First-principles data

monoclinic MnLi2F5 (space group C2/c)
functional: r2SCAN+U shifted to the HSE06 gap
n_∞: 1.49
high-frequency dielectric constant ε_∞: 2.22
refractive index at 589 nm: 1.50
long-wavelength birefringence: 0.083
Δn(589 nm): 0.089
V-number: 53

lepidocrocite (FeO2H) (space group Cmcm)
functional: r2SCAN+U shifted to the HSE06 gap
n_∞: 2.12
high-frequency dielectric constant ε_∞: 4.48
refractive index at 589 nm: 2.22
long-wavelength birefringence: 0.271
Δn(589 nm): 0.344
V-number: 14
measured: refractive index = 2.2 (lepidocrocite (γ), at 589 nm, anisotropic crystal), size of the birefringence = 0.57 (lepidocrocite, at 589 nm, gamma minus alpha)

monoclinic C10H22O2 (space group P2_1/c)
functional: r2SCAN+rVV10 shifted to the HSE06 gap
n_∞: 1.59
high-frequency dielectric constant ε_∞: 2.51
refractive index at 589 nm: 1.60
long-wavelength birefringence: 0.015
Δn(589 nm): 0.015
V-number: 74

orthorhombic BiCs5O (space group Immm)
functional: r2SCAN shifted to the HSE06 gap with spin–orbit coupling
n_∞: 2.72
high-frequency dielectric constant ε_∞: 7.40
refractive index at 589 nm: 2.95
long-wavelength birefringence: 0.073
Δn(589 nm): 0.578
E_onset (direct absorption, α = 1/μm): 0.63 eV

triclinic C2H12Cl4N6Zn (space group P-1)
functional: r2SCAN+rVV10 shifted to the HSE06 gap
n_∞: 1.64
high-frequency dielectric constant ε_∞: 2.70
refractive index at 589 nm: 1.66
long-wavelength birefringence: 0.079
Δn(589 nm): 0.083
V-number: 46

orthorhombic B3N3H3Br3 (space group Pnma)
functional: r2SCAN+rVV10 shifted to the HSE06 gap
n_∞: 1.72
high-frequency dielectric constant ε_∞: 2.96
refractive index at 589 nm: 1.75
long-wavelength birefringence: 0.137
Δn(589 nm): 0.146
V-number: 40

orthorhombic CeBaK2Br8 (space group Pmmm)
functional: r2SCAN+rVV10 shifted to the HSE06 gap
n_∞: 2.03
high-frequency dielectric constant ε_∞: 4.10
refractive index at 589 nm: 2.35
long-wavelength birefringence: 0.131
Δn(589 nm): 0.640
E_onset (direct absorption, α = 1/μm): 1.58 eV

tetragonal FeLiBr4 (space group I-4)
functional: r2SCAN+U+rVV10 shifted to the HSE06 gap
n_∞: 1.90
high-frequency dielectric constant ε_∞: 3.60
refractive index at 589 nm: 2.01
long-wavelength birefringence: 0.006
Δn(589 nm): 0.010
V-number: 8.3